First-principles data

r2SCAN+rVV10 predicts that ZrGeO₄ in I-4m2 has a calculated band gap of 3.58 eV.

Experimentally, SiO2 (phase not stated) has a band gap of 9.0 eV (indirect). GW (G0W0 from PBE) predicts that high quartz (SiO₂) has a calculated band gap of 8.65 eV.